GaN:Lu (16.7 cat%), layered hexagonal structure with the layers fixed flat, +3% biaxial strain relative to the wurtzite phase's (0001) plane, one Ga40Lu8N48 SQS cell / r²SCAN+rVV10 / effective coordination number of Ga: 3.4 / average bond length of Ga: 1.930 Å / effective coordination number of Lu: 4.5 / average bond length of Lu: 2.176 Å / effective coordination number of N: 3.3 / average bond length of N: 1.955 Å
amorphous 1:2:1 indium-gallium-zinc oxide, Ga atom (bonded to 4 O; to 5 O without the defect; 2.67 Å from the defect) at interstitial H (charge +1; as a hydroxyl; nearest metals Ga at 2.4 Å, Ga at 2.4 Å, Ga at 2.7 Å, Ga at 2.8 Å and Ga at 3.2 Å) / LAK on r²SCAN geometries (remark: such values missed their lab check; a learned potential made the glass; includes a lasting rearrangement of the glass; the sign means little, as η is near 1) / ⁷¹Ga C_Q: -14.7 MHz
alpha-quartz SiO2 in P3221, C on Si's site next to interstitial O, charge 0, C1 symmetry, local vibrational mode: the 3rd highest of 5, mainly a stretch of O-O, in a phonon gap / PBEsol at r²SCAN's lattice (remark: its lab check passed, but had no case like this) / harmonic wavenumber ν̃: 946 cm⁻¹
the gas-phase dissociative ionization e⁻ + CH2NHMe → CH3NHCH + H⁺ + 2 e⁻, parent molecule: methylaminomethyl radical / CCSD(T)//ωB97X-D3(BJ) (remark: not checked against measurements) / Eth (thermochemical, 0 K): 16.56 eV
CH3CH2NHCH3 on the Ni/Si-terminated (111) surface of NiSi / optB88-vdW//rev-vdW-DF2 (remark: the same calculation in rev-vdW-DF2 missed its lab check) / ΔE_ads (negative for stable adsorption): -1.60 eV / formation energy E_f with respect to gaseous CH4, NH3 and H2: 0.83 eV
coincidence interface of Mo(110) with O-terminated α-quartz SiO2(0001), 17:6 surface unit cells, twist angle 4.7°, in-plane strain in SiO2 of -0.9% and -4.3% / RPBE (remark: not checked against measurements; an idealized interface; the partner is strained, as a thick film wouldn't be; the partner has distorted; the bare oxygen-rich face may have a lower form; its electronic or magnetic state is unsure) / work of cleaving inside the Mo, leaving its interfacial layer attached: 5.25 J/m^2
Cl + Sr system (two neutral atoms in free space), lowest state found, classical two-body scattering using the repulsive portion of V(R), COM collision energy / scalar-relativistic MP2 (remark: not checked against measurements) / cross section for momentum transfer at an energy of 100 eV: 4.28 Å² / cross section for momentum transfer at an energy of 300 eV: 2.49 Å² / cross section for momentum transfer at an energy of 1000 eV: 1.18 Å² / cross section for momentum transfer at an energy of 3000 eV: 0.562 Å²
gas-phase dissociation WF5(OEt) → WF4(OEt) + F / r²SCAN-D4//ωB97X-D3(BJ) (remark: not checked against measurements) / energy required to break the bond at T = 0 K: 5.33 eV
gaseous CH2FI⁻, doublet, in loosely held pieces, anion of: fluoroiodomethane / ωB97X-D3(BJ) / ZPE correction: 0.686 eV / smallest harmonic wavenumber: 44 cm⁻¹ / maximum harmonic wavenumber ν̃_max: 3327 cm⁻¹
one Pt atom on free-standing monolayer h-BN with a 21.8° tilt boundary of pentagons and heptagons, with B-B bonds, where it lands from below / r²SCAN+rVV10 (remark: this method missed its lab check) / height above the mid-plane of the sheet: -2.10 Å
gaseous Fe(O2CH), name: (formato)iron / ωB97M-V without VV10//ωB97X-D3(BJ) (remark: a ground state's spin is unsure) / permanent electric dipole moment: 0.31 D
2H-WS2 (P63/mmc) with Ta on 4.17% of the W sites (7.7×10²⁰ cm⁻³), bulk layered crystal, periodic array of neutral dopants, at the undoped r2SCAN+rVV10 lattice, no spin-orbit coupling / LAK on r²SCAN+rVV10 geometries (remark: not checked against measurements) / free-hole count per dopant: 1
clean α-Al2O3(0001), surface O atom (bonded to 3 Al, and to Mo of the adsorbate; 0.1 Å below the adsorbate-free surface's top heavy atom) beside the adsorbed product of the step MoF6 → MoF5* + F*, areal coverage of 0.73 per square nanometer / r²SCAN ΔSCF on r²SCAN+rVV10 geometries (remark: its lab check passed, but had no case like this; the product may have lower forms) / initial-state contribution to the O 1s core-level shift relative to the substrate peak: 1.12 eV
gas-phase dissociative ionization e⁻ + TaCl4(OtBu) → TaCl3(OtBu)⁺ + Cl + 2 e⁻ / B2GP-PLYP-D3(BJ)//ωB97X-D3(BJ) (remark: not checked against measurements) / Eth (thermochemical, 0 K): 10.06 eV
single MoS2 sheet, one impact of a neutral 25 eV He atom, incident along the normal, on a line that passes 1.44 Å from S at the top and 1.89 Å from S at the top, slab at 0 K / r²SCAN molecular dynamics (remark: one trajectory, not a mean) / end-of-run kinetic energy of the non-escaping atoms at t = 91 fs: 0.33 eV / increase in potential energy at the end of the 91 fs run: 0.47 eV / energy extracted by the damping forces emulating the rest of the solid over the whole 91 fs run: 0.00 eV
Si2ON2 (disilicon dinitride oxide) in No. 36, substitutional potassium impurity at the silicon site / r²SCAN with HSE06 band edges (remark: an unsure finite-size correction) / ZPL for capture of a valence-band hole (initial charge state -3): 3.76 eV / relaxation energy for hole capture in charge state -3: 0.68 eV / average phonon energy for hole capture in charge state -3: 83 meV / lower limit of the Huang-Rhys parameter for hole capture at q = -3: 8.2 / classical barrier for nonradiative hole capture in charge state -3: 3.49 eV / free-to-bound emission linewidth at 300 K (hole capture in charge state -3): 0.58 eV